First-principles data

compound	space group	system	method	remark	ΔE relative to the C2 configuration [meV per atom]
Ga2Al2NP3	Cm	-	HSE06+D3(BJ)	doubtful: it includes the strain energy of another functional's geometry	0.318
TaNbP2	P1	-	SCAN	doubtful: it includes the strain energy of another functional's geometry	-0.223
Ga2InSc3N6	C2/c	-	WC	doubtful: it includes the strain energy of another functional's geometry	-6.931
ordered Mg0.375Zn0.625O	Pm	-	rigid-ion Morse (force field)	-	0.595
ordered TiSi0.5Ge1.5	C2221	-	WC	doubtful: it includes the strain energy of another functional's geometry	-5.230
Li2TaNbO6	C2/c	-	PBE	doubtful: it includes the strain energy of another functional's geometry	-0.060
ordered Sn0.5Ge0.5Te	C2/m	atomic ordering with R-3m symmetry	LDA	doubtful: it includes the strain energy of another functional's geometry	-6.341
ordered AgInSe0.5Te1.5	Pm	Pm-ordered, unlike-pair fraction 58%	PBEsol	-	28.86
TaNb3P4	Cc	Cc order with 38% unlike pairs	PBEsol	-	0.100
Nb3AsP2	Cc	-	r2SCAN	-	1.234
ordered In0.4Ga0.4Al0.2Sb	F222	-	LDA	doubtful: it includes the strain energy of another functional's geometry	-1.668
Ti2ScLuO7	C2/m	-	SCAN	doubtful: it includes the strain energy of another functional's geometry	-2.199